We ran HSE06 on Sn on Se's site in 2H-MoSe2 in P63/mmc and found that its distance from the Sn atom to its nearest neighbour, Mo (charge 0) is 2.89 Å, its displacement of the Sn atom from the lattice site (charge 0) is 0.50 Å, its distance from the Sn atom to its nearest neighbour, Mo (charge -1) is 2.83 Å and its displacement of the Sn atom from the lattice site (charge -1) is 0.43 Å.